DFT results

We ran PBEsol on HSE06 geometries on interstitial Fe in α-Al2O3 (space group R-3c) (charge +1, spin 3/2, about Ci symmetry, nucleus: Fe with 6 O at 2.06 to 2.08 Å and 2 Al at 2.19 Å, part of the defect and with the most spin) and found that its net spin on the atom (in its Voronoi cell) is 2.678 electrons. When a vacancy of Zr in HfZrO4 (space group Pc) (polar orthorhombic phase, Hf and Zr in alternate (001) planes, charge -1, spin 1/2, about C1 symmetry, nucleus: Hf with 7 O at 2.02 to 2.24 Å, 4.57 Å from the atom with the most spin) is calculated with DD-PBE0 on HSE06 geometries (remark: the state is in doubt), the net spin on the atom (in its Voronoi cell) is 0.001 electrons.